RhCl(CO)$_{2}$* dissociation into RhCl(CO)* and CO* on Al-precovered Rh(111) (11.9 Al/nm²), slab cell with a surface area of 1.01 nm²
functional: rev-vdW-DF2
remark: the search may have missed a lower arrangement of the layer
d$_{TS}$(Rh-C), breaking bond: 2.60 Å
transition-state imaginary-mode wavenumber with immobile slab atoms, sign dropped: 66 cm⁻¹
Bader charge on the adsorbate in the transition state (net): -2.69 e
change in forward activation energy on including zero-point energy: -0.04 eV